According to r2SCAN+rVV10, Sr2N (strontium nitride) in No. 166 has a formation enthalpy of -0.72 eV/atom.
At the r2SCAN+rVV10 level, ordered Sb2Se2.625S0.375 in No. 2 shows a formation enthalpy of -0.29 eV/atom.
At the DFT-r2SCAN level, a random alloy of Ti3.75Sc1.25Si3 in P63/mcm shows a formation enthalpy of -0.76 eV/atom.
According to DFT-r2SCAN, a random solid solution of PdTe1−xBix (x = 0.75) in No. 194 has a formation enthalpy of -0.32 eV/atom.